DFT results

a-HfO2 with an OH site density of 6.7 sites/nm², reaction O-H* + WCl5 → O-WCl4* + HCl, slab cell with a surface area of 1.19 nm² by rev-vdW-DF2//r2SCAN+rVV10 (remark: not checked against measurements; one patch of a glass that a learned potential made; other bonds change too) -> reaction energy to the adsorbed products, relative to the separated reactants -1.80 eV, overall reaction energy, separated reactants to separated products -1.37 eV, by-product desorption energy 0.43 eV